[r2SCAN] V4MoO13 (Pmm2): theoretical density = 3.58 g/cm³, energy relative to competing phases = 20 meV/atom, energy of cohesion = 5.77 eV atom⁻¹
[r²SCAN+rVV10] CuPt-ordered In0.5Ga0.5As (R3m): theoretical density = 5.49 g/cm³, energy relative to competing phases = 34 meV/atom, energy of cohesion = 3.32 eV atom⁻¹
[r2SCAN] Ac2HgCdIn2Ga4 (P-4m2): theoretical density = 8.76 g/cm³, energy of cohesion = 2.97 eV atom⁻¹, D(E_F) = 0.21 per eV per atom
[r2SCAN] anti-bixbyite Mg3P2: theoretical density = 2.07 g/cm³, energy relative to competing phases = -212 meV/atom, energy of cohesion = 3.20 eV atom⁻¹; vs measured: density = 2.06 g/cm³ (anti-Mn2O3 type, 298 K)
[r²SCAN+rVV10] ordered InI0.75Cl0.25 (Pm): theoretical density = 5.30 g/cm³, energy of cohesion = 2.66 eV atom⁻¹
[rev-vdW-DF2] LiBH4 (P4_2/mnm): theoretical density = 0.76 g/cm³, energy relative to competing phases = 5 meV/atom; vs measured: LiBH4 (Pnma): density = 660 kg/m³ (298 K)
[r2SCAN] NaBF4 (I4_1/a): theoretical density = 2.84 g/cm³, energy of cohesion = 4.96 eV atom⁻¹; vs measured: NaBF4 (orthorhombic, Cmcm): density = 2.47 g/cm³
[r²SCAN+rVV10] Ba3H2I3F (P4/nmm): theoretical density = 5.28 g/cm³, energy relative to competing phases = 0 meV/atom, energy of cohesion = 3.90 eV atom⁻¹
[r2SCAN] KIr2P2 (I4/mmm): theoretical density = 7.96 g/cm³, energy relative to competing phases = -86 meV/atom, energy of cohesion = 5.12 eV atom⁻¹, D(E_F) = 0.22 per eV per atom
[r2SCAN] RbSbClF3 (I-42m): theoretical density = 3.80 g/cm³, energy relative to competing phases = -3 meV/atom, energy of cohesion = 3.65 eV atom⁻¹
[r2SCAN] NiGeS (Pmn2_1): theoretical density = 5.98 g/cm³, energy relative to competing phases = -59 meV/atom, energy of cohesion = 4.25 eV atom⁻¹, D(E_F) = 0.10 per eV per atom
[r²SCAN+rVV10] BaIrIn2 (Cmcm): theoretical density = 9.04 g/cm³, energy relative to competing phases = 4 meV/atom, energy of cohesion = 4.27 eV atom⁻¹, D(E_F) = 0.46 per eV per atom
[r2SCAN] ZnBrCl (Pna21): theoretical density = 3.54 g/cm³, energy relative to competing phases = 8 meV/atom, energy of cohesion = 2.57 eV atom⁻¹
[r²SCAN+rVV10] SbSI (C2/m): theoretical density = 5.11 g/cm³, energy relative to competing phases = 12 meV/atom, energy of cohesion = 2.81 eV atom⁻¹; vs measured: SbSI (phase not stated): density = 5.23 g/cm³
[r²SCAN+rVV10] Li5Pb6 (Immm): theoretical density = 8.42 g/cm³, energy relative to competing phases = 22 meV/atom, energy of cohesion = 2.69 eV atom⁻¹, D(E_F) = 0.35 per eV per atom
[r2SCAN] Rb2SrGeO4 (P2_1/m): theoretical density = 4.32 g/cm³, energy relative to competing phases = 0 meV/atom, energy of cohesion = 4.51 eV atom⁻¹
[r²SCAN+D4] Ga2Br3Cl (Cm): theoretical density = 3.73 g/cm³, energy relative to competing phases = 1 meV/atom
[r2SCAN] D03 YMg3 (Fm-3m): theoretical density = 2.75 g/cm³, energy relative to competing phases = -1 meV/atom, energy of cohesion = 2.41 eV atom⁻¹, D(E_F) = 0.45 per eV per atom
[r2SCAN] K4Li5Au (I4/mmm): theoretical density = 1.64 g/cm³, energy relative to competing phases = 57 meV/atom, energy of cohesion = 1.58 eV atom⁻¹, D(E_F) = 0.56 per eV per atom
[PBE] PbBi2O4 (C2/c): theoretical density = 7.92 g/cm³, energy relative to competing phases = 12 meV/atom, energy of cohesion = 4.08 eV atom⁻¹
[r2SCAN] SrCd(TeO3)2 (P1): theoretical density = 5.72 g/cm³, energy relative to competing phases = 77 meV/atom, energy of cohesion = 4.05 eV atom⁻¹
[r2SCAN] Ba3Ge2S (Cmmm): theoretical density = 4.79 g/cm³, energy relative to competing phases = 51 meV/atom, energy of cohesion = 4.04 eV atom⁻¹, D(E_F) = 0.27 per eV per atom
[PBEsol] LiTaPd2 (I4/mmm): theoretical density = 11.51 g/cm³, D(E_F) = 0.34 per eV per atom
[r2SCAN] CsNaAu (Cmcm): theoretical density = 4.10 g/cm³, energy relative to competing phases = 126 meV/atom, energy of cohesion = 1.87 eV atom⁻¹, D(E_F) = 0.52 per eV per atom